Simulation summary

Formula; System; Method; Remark; Result
Cu at the fcc Rh Σ5 (210)[001] symmetric tilt GB; 0.81 nm² per solute atom; r²SCAN; "not checked against measurements; the host has moments that may be an artifact"; free-surface segregation energy from a substitutional site in bulk Rh (negative if bound) (solute at its most stable site on either fracture surface) -0.77 eV
interfacial Zn in the Rh(111)/Ti-TiN(111) coincidence interface (Ti-terminated TiN); solute coverage 1 atom per 1.00 nm², 16:13 coincidence cell, 13.9° rotation, TiN strained -0.4% and -0.4%; r²SCAN; "not checked against measurements; an idealized interface, with no sites tried inside the TiN; the conductor would break within itself first"; free-surface segregation energy from a substitutional site in bulk Rh (negative if bound) (solute on the TiN fracture surface) 0.40 eV